With PET-OMat-S (machine-learned potential), we obtain for Pb4CdSTe4 in R3m a V/N of 32.3 A^3/atom.
Calculations on BaBiO2Br in I4mm, No. 107 with PBE+D3(BJ) yield a calculated energy band gap of 1.51 eV.
With DFT-LDA, we obtain for TiCo2Mn in Fm-3m, No. 225 a net magnetization of 1.20 μ_B/atom.
Calculations on a neutral Ga-on-Al antisite (Ga_Al) (site 3 of 5) in GaAl5P6 in P1, No. 1 (48-atom host supercell, chemical potentials taken from the elemental phases) with PBE+D4 (remark: doubtful: it includes the strain energy of another functional's geometry) yield a defect formation enthalpy ΔHf of 0.39 eV.